Computed values

- Mn2B3 (space group Cmcm, No. 63), collinear AFM, moments changing sign from one (001) plane to the next: HSE06 computed band gap 0.0 eV
- Cs2Sb2TeSe3 (space group P1, No. 1): PET-OMat-S+D3(BJ) (machine-learned potential) (remark: without LO-TO splitting) highest zone-center phonon frequency 222 cm-1
- Zr2NbRh2 (space group Immm, No. 71): r2SCAN (remark: without LO-TO splitting) highest zone-center phonon frequency 237 cm-1
- Au3Ni4 (space group C2/m, No. 12), ferromagnetic order: r2SCAN formation energy 0.1 eV/atom
- W2MnPd9 (space group P4/mmm, No. 123): LDA net magnetic moment 0.4 μB/atom
- CaNi2Ga (space group P6_3/mmc, No. 194), constrained to the LaNi2Ga lattice: PBEsol density of states within about 0.2 eV of the Fermi level 0.636 states/eV per atom
- Co3SiGe2 (space group P-3m1, No. 164): r2SCAN density of states within about 0.2 eV of the Fermi level 0.206 states/eV per atom, spin polarisation near the Fermi level 33.38 %, largest spin moment on one atom 0.977 μB
- Zr2GeC MAX phase: MACE-MPA-0 (machine-learned potential) volume 16 Å³/atom
- Ge4H8N2S2 (space group C2/c): HLE16 hole mass (harmonic mean over directions) 3.880 m_e
- Ti2Ir6B (space group Fm-3m, No. 225): PET-OMat-S (machine-learned potential) bulk modulus 275 GPa
- Mg2NiGaO6 (space group R3, No. 146): SevenNet-l3i5 (machine-learned potential) lowest optical phonon at the zone centre (negative if imaginary) 171.8 cm⁻¹
- Ga2Al2PAs3 (space group P3m1, No. 156), [0001] axis strained uniaxially by +1%: PBEsol hole mass (harmonic mean over directions) 0.184 m_e, energy relative to the unstrained cell 0.981 meV/atom, uniaxial stress, positive in tension 1.419 GPa
- ZrHfSnSe6 (space group P3m1): rev-vdW-DF2 volume 26 Å³/atom
- RbNbO3 (space group R3m, No. 160), constrained to the KNbO3 lattice: MN15 computed smallest direct gap 6.144 eV
- C10H12N2O8S2 (space group P-1, No. 2), at a pressure of 0.5 GPa: r²SCANh computed band gap 4.9 eV
- ZrCo6Ge6 (space group P6/mmm, No. 191): r²SCAN+rVV10 density of states within about 0.4 eV of the Fermi level 0.590 states/eV per atom
- CIn4Cl6O (space group R3m), at 1 GPa: rVV10 volume 26 Å³/atom
- FePdPt2Ni4 (space group P-4m2, No. 115): PBEsol+DMFT largest lasting moment of a d shell in the paramagnet 2.683 μB, largest instantaneous moment of a d shell 2.879 μB
- LaNaSeSO8 (space group P3m1, No. 156): TPSSh computed band gap 5.3 eV
- SiPd2 (space group I4/mmm, No. 139): PBEsol density of states within about 0.2 eV of the Fermi level 0.350 states/eV per atom
- Ti5Cu3Ga2 (space group P3m1, No. 156): PET-OMat-S (machine-learned potential) volume 16 Å³/atom
- Hf3Ti3CN2 (space group P31m, No. 157): HSE06 (remark: doubtful: it includes the strain energy of another functional's geometry) formation energy -1.1 eV/atom
- Zn5In2Se8 (space group I-4m2, No. 119): HSE06 volume 25 Å³/atom
- C12H8AgN5O3 (space group C2), at 1 GPa: r²SCAN+D3(BJ) (remark: doubtful) hole mass (harmonic mean over directions) 3.975 m_e